{"compound": "bond scission HCHO(a) → HCO(a) + H(a) on Ru(0001) with an ethylbenzene adlayer of 1.3 molecules/nm²", "system": "1.59 nm² cell, PhEt: ethylbenzene", "method": "harmonic transition-state theory on optB88-vdW//rev-vdW-DF2", "remark": "the same calculation in rev-vdW-DF2 missed its lab check on clean surfaces' barriers", "200 °C forward rate constant, log10(k/s⁻¹)": 12.4, "300 °C forward rate constant, log10(k/s⁻¹)": 12.5, "400 °C forward rate constant, log10(k/s⁻¹)": 12.6}
{"compound": "the reaction RuCl3* → RuCl2* + Cl* on Al/Ru-terminated RuAl(110)", "method": "harmonic transition-state theory on r²SCAN+rVV10//rev-vdW-DF2", "remark": "the same calculation in rev-vdW-DF2 missed its lab check on barriers; the slab's lower magnetic state isn't used", "200 °C forward rate constant, log10(k/s⁻¹)": 10.9, "300 °C forward rate constant, log10(k/s⁻¹)": 11.2, "400 °C forward rate constant, log10(k/s⁻¹)": 11.4, "log10 of the reverse reaction rate per site in s⁻¹ at unit coverages and 300 °C": 7.2}
{"compound": "AlCl3* scission to AlCl2* + Cl* on Al-terminated Al3Ta (110) precovered by 8.6 Cl nm⁻²", "system": "slab area 1.4 × 10⁻¹⁴ cm² per cell", "method": "harmonic transition-state theory on optB88-vdW//rev-vdW-DF2", "remark": "the same calculation in rev-vdW-DF2 missed its lab check on clean surfaces' barriers; the surface itself rearranges; the layer rearranges into a higher form than its reference, and a lower one may exist; an adsorbed state may be short-lived; the layer has a lower arrangement that the search missed; the barrier may be far too high, as the path may not begin at the reactant's lowest pose; may include a further rebuilding of the surface; no saddle, and the path may rise further; may be too fast, as any rise to the separated fragments isn't counted", "200 °C forward rate constant, log10(k/s⁻¹)": -4.4, "300 °C forward rate constant, log10(k/s⁻¹)": -1.7, "400 °C forward rate constant, log10(k/s⁻¹)": 0.2}
{"compound": "reaction Ir(EtCp)(cod)* + O* → Ir(cyclo[CCH2CH2CHCHCH2CH2CH])(EtCp)* + OH* on Ir(211) precovered with 7.7 O per nm²", "system": "1.82 nm² cell, cod: 1,5-cyclooctadiene", "method": "harmonic transition-state theory on RPBE//rev-vdW-DF2", "remark": "may be too fast, as any rise to the separated fragments isn't counted", "log10 of the forward rate constant in s⁻¹ at 200 °C, per site at unit coverages": -3.3, "log10 of the forward rate constant in s⁻¹ at 300 °C, per site at unit coverages": -0.4, "log10 of the forward rate constant in s⁻¹ at 400 °C, per site at unit coverages": 1.6}
{"compound": "Al(CH3)2Cl* → Al(CH3)2* + Cl* on F-precovered Al/Ir-terminated IrAl(110) (9.8 F/nm²)", "system": "slab area 1.02 × 10⁻¹⁴ cm² per cell", "method": "harmonic transition-state theory on optB88-vdW//rev-vdW-DF2", "remark": "the same calculation in rev-vdW-DF2 missed its lab check on clean surfaces' barriers; the surface itself rearranges; the layer rearranges into a higher form than its reference, and a lower one may exist; an adsorbed state may be short-lived; it may split as it lands; the layer has a lower arrangement that the search missed; the saddle has no imaginary mode on a rigid slab; the search may have missed a lower arrangement of the layer; may include a further rebuilding of the surface; may be too fast, as any rise to the separated fragments isn't counted", "200 °C forward rate constant, log10(k/s⁻¹)": 11.7, "300 °C forward rate constant, log10(k/s⁻¹)": 11.8, "400 °C forward rate constant, log10(k/s⁻¹)": 11.8}
{"compound": "the reaction Al(C2H5)2(Cp)* → Al(C2H5)(Cp)* + C2H5* on Al/Cu-terminated η2-CuAl(001) (axes b < c < a)", "method": "harmonic transition-state theory on rev-vdW-DF2", "remark": "this method missed its lab check on barriers; an adsorbate's ring lies on the surface, and has nearly left its metal", "200 °C forward rate constant, log10(k/s⁻¹)": 11.6, "300 °C forward rate constant, log10(k/s⁻¹)": 12.1, "400 °C forward rate constant, log10(k/s⁻¹)": 12.5}
{"compound": "the reaction Co(acac)3* → Co(acac)2* + acac* on Si-terminated CoSi2(111) precovered with 5.4 Cl per nm²", "system": "1.49 nm² cell, acac: acetylacetonate", "method": "harmonic transition-state theory on RPBE//rev-vdW-DF2", "remark": "the barrier may be far too high, as the path may not begin at the reactant's lowest pose; a lower path may have been missed; DFT didn't follow the whole path; may be too fast, as any rise to the separated fragments isn't counted; the reactant is unbound in this method, so this means little", "200 °C forward rate constant, log10(k/s⁻¹)": 10.8, "300 °C forward rate constant, log10(k/s⁻¹)": 11.4, "400 °C forward rate constant, log10(k/s⁻¹)": 11.8}
{"compound": "the reaction SiH3CH3* → CH3* + SiH3* on Si-terminated TaSi2(10-12) precovered with 6.5 I per nm²", "system": "1.53 nm² cell", "method": "harmonic transition-state theory on optB88-vdW//rev-vdW-DF2", "remark": "the same calculation in rev-vdW-DF2 missed its lab check on clean surfaces' barriers; the surface itself rearranges; an adsorbed state may be short-lived; the barrier may be far too high, as the path may not begin at the reactant's lowest pose; the search may have missed a lower arrangement of the layer; only an estimate, as no saddle converged", "200 °C forward rate constant, log10(k/s⁻¹)": -13.6, "300 °C forward rate constant, log10(k/s⁻¹)": -9.6, "400 °C forward rate constant, log10(k/s⁻¹)": -6.8}
{"compound": "surface reaction MoBr4_ad → MoBr3_ad + Br_ad on Si-terminated Mo3Si(110) in the presence of 5.9 coadsorbed I per nm²", "system": "slab area 1.35 × 10⁻¹⁴ cm² per cell", "method": "harmonic transition-state theory on r²SCAN+rVV10//rev-vdW-DF2", "remark": "the same calculation in rev-vdW-DF2 missed its lab check on clean surfaces' barriers; an adsorbed state may be short-lived; may be too fast, as any rise to the separated fragments isn't counted", "200 °C forward rate constant, log10(k/s⁻¹)": 4.6, "300 °C forward rate constant, log10(k/s⁻¹)": 5.8, "400 °C forward rate constant, log10(k/s⁻¹)": 6.6}
{"compound": "surface reaction between Al(CH3)3Cl* and Rh(CO)2* giving Al(CH3)2Cl* and Rh(CH3)(CO)2* on rhodium (100)", "method": "harmonic transition-state theory on rev-vdW-DF2", "remark": "this method missed its lab check on barriers; the path may rise further; a lower minimum lies just before the saddle; only an estimate, as no saddle converged; further bonds break past the saddle", "log10 of the forward rate constant in s⁻¹ at 200 °C, per site at unit coverages": 8.8, "log10 of the forward rate constant in s⁻¹ at 300 °C, per site at unit coverages": 9.4, "log10 of the forward rate constant in s⁻¹ at 400 °C, per site at unit coverages": 9.8}
{"compound": "HCHO* → HCO* + H* on Si/Ti-terminated Ti5Si3(0001)", "method": "harmonic transition-state theory on RPBE//rev-vdW-DF2", "remark": "the program warned about an electronic state", "200 °C forward rate constant, log10(k/s⁻¹)": 3.9, "300 °C forward rate constant, log10(k/s⁻¹)": 5.5, "400 °C forward rate constant, log10(k/s⁻¹)": 6.7, "log10 of the reverse reaction rate per site in s⁻¹ at unit coverages and 300 °C": -3.6, "log10 of the probability of reaction per surface impingement from the gas at 300 °C": 0.0}
{"compound": "breakdown of the cyclopentadienyl complex Al(CH3CH(CH2)CH3)2(Cp) into Al(CH3CH(CH2)CH3)(Cp) and CH3CH(CH2)CH3 (all adsorbed) on the aluminum/rhodium-terminated (110) face of RhAl", "method": "harmonic transition-state theory on rev-vdW-DF2", "remark": "this method missed its lab check on barriers; an adsorbate's ring lies on the surface, and has nearly left its metal", "200 °C forward rate constant, log10(k/s⁻¹)": 7.6, "300 °C forward rate constant, log10(k/s⁻¹)": 8.3, "400 °C forward rate constant, log10(k/s⁻¹)": 8.9, "log10 of the reverse reaction rate per site in s⁻¹ at unit coverages and 300 °C": 6.3}
{"compound": "the reaction Mo(C6H6)2* → Mo(C6H6)* + C6H6* on Mo(110) precovered with 11.4 O per nm²", "system": "1.75 nm² cell", "method": "harmonic transition-state theory on RPBE//rev-vdW-DF2", "remark": "includes a transfer of charge that depends on the cell, and is probably overstated; the layer has a lower arrangement that the search missed; the path may rise further; only an estimate, as no saddle converged", "200 °C forward rate constant, log10(k/s⁻¹)": -0.5, "300 °C forward rate constant, log10(k/s⁻¹)": 1.7, "400 °C forward rate constant, log10(k/s⁻¹)": 3.3}
{"compound": "reaction Ni(dmap)2* → Ni(dmap)* + dmap* on Ni/Si-terminated NiSi(010) (axes b < a < c)", "system": "dmap: 1-dimethylamino-2-propoxide", "method": "harmonic transition-state theory on optB88-vdW//rev-vdW-DF2", "remark": "the same calculation in rev-vdW-DF2 missed its lab check on barriers", "200 °C forward rate constant, log10(k/s⁻¹)": 12.0, "300 °C forward rate constant, log10(k/s⁻¹)": 12.1, "400 °C forward rate constant, log10(k/s⁻¹)": 12.1, "log10 of the reverse reaction rate per site in s⁻¹ at unit coverages and 300 °C": -4.1, "log10 of the probability of reaction per surface impingement from the gas at 300 °C": 0.0}
{"compound": "the reaction Pt(MeCp)(CH3)3* → Pt(cyclo[C(CH2)CHCHCHCH])(CH3)3* + H* on Pt(111)", "method": "harmonic transition-state theory on optB88-vdW//rev-vdW-DF2", "remark": "the same calculation in rev-vdW-DF2 missed its lab check on barriers", "200 °C forward rate constant, log10(k/s⁻¹)": 5.5, "300 °C forward rate constant, log10(k/s⁻¹)": 6.9, "400 °C forward rate constant, log10(k/s⁻¹)": 7.8, "log10 of the probability of reaction per surface impingement from the gas at 300 °C": 0.0}
{"compound": "dissociation of adsorbed Al(N(CH3)2)(CH3)2 into adsorbed Al(CH3)2 and adsorbed N(CH3)2 on Al-terminated D023-ZrAl3(110)", "method": "harmonic transition-state theory on RPBE//rev-vdW-DF2", "200 °C forward rate constant, log10(k/s⁻¹)": 4.3, "300 °C forward rate constant, log10(k/s⁻¹)": 5.9, "400 °C forward rate constant, log10(k/s⁻¹)": 7.1, "log10 of the reverse reaction rate per site in s⁻¹ at unit coverages and 300 °C": 2.8, "log10 of the probability of reaction per surface impingement from the gas at 300 °C": -7.3}